Computed values

With HSE06+D3, we obtain for La2GeCl2 [R-3m, rhombohedral] ((0001) in-plane biaxial strain of +2.4%, no out-of-plane cell relaxation) a computed band gap Eg of 1.0 eV.

With r2SCAN+D3(BJ), we obtain for C18H10F2N2Te4 [P-1, triclinic] a formation enthalpy of 0.0 eV per atom.

With MACE-MPA-0+D3(BJ) (machine-learned potential), we obtain for C7H8O2Te [P-1, triclinic] (external pressure of 4 GPa) a mean atomic volume of 9 Å³ per atom.

Calculations on HfTiSn2Se2Te6 [P1, triclinic] with r2SCAN+D3(BJ) yield a crystallographic density Dx of 6.411 g/cm³, a mean nearest-neighbor separation of 2.727 Å, an a-axis lattice constant of 7.688 Å, a b of 7.695 Å, a unit cell dimension c of 7.799 Å and a ⟨d⟩ from the Sn site to its 6 NNs of 2.891 Å.

Calculations on Zn2SSe [Cm] (Cm order with 61% unlike pairs) with DFT-r2SCAN yield a mean atomic volume of 21 Å³ per atom.

With HLE17, we obtain for In6Se5S [P3m1, trigonal] an average electron effective mass of 0.16 m_0.

With DFT-HSE06, we obtain for In2Ga2STe5 [Cm, monoclinic] ((100) plane strained biaxially by +4.5%) a computed min. direct gap of 0.833 eV, a strain energy of 20.89 meV atom⁻¹ and a mean in-plane stress σ∥ (positive = tensile) of 2.108 GPa.

With SevenNet-0 (machine-learned potential), we obtain for Cs5KBi2 [P-6m2, hexagonal] a Voigt–Reuss–Hill shear modulus of 4.68 GPa, an isotropic Young's modulus in the Voigt–Reuss–Hill (VRH) scheme of 12.24 GPa, an elastic stiffness coefficient c11 of 19.19 GPa, an elastic stiffness coefficient c12 of 9.54 GPa, an elastic stiffness coefficient c13 of 5.69 GPa and an elastic stiffness coefficient c33 of 16.03 GPa.

Calculations on LiMg2AlSe4 [I-4] with HSE12+SOC yield a mean atomic volume of 25 Å³ per atom.

Calculations on Fe3In4 [C2/m] (at 8 GPa) with DFT-PBEsol yield an a-axis lattice constant of 11.31 Å, a b of 4.168 Å, a unit cell dimension c of 5.365 Å, a crystallographic density Dx of 8.945 g/cm³, a mean nearest-neighbor separation of 2.487 Å and a minimum distance from In to its nearest neighbors of 2.541 Å.

Calculations on cubic perovskite BaMoO3 [Pm-3m, cubic] with rMS-RPBEl yield a computed band gap Eg of 0.0 eV.

Calculations on chalcopyrite cadmium tin arsenide [I-42d, tetragonal] (uniaxial strain ∥ [100]: +2%) with optPBE-vdW yield a strain energy of 1.356 meV atom⁻¹ and a tension-positive uniaxial stress of 0.776 GPa.